Simulation summary

[r²SCAN] Sn₃Ti₅ (0001) [P6₃/mcm, #193]: adsorption energy of Cl by r2SCAN = -2.69 eV, adsorption energy of OH by r2SCAN = -2.60 eV, adsorption energy of Cl less that of OH by r2SCAN = -0.08 eV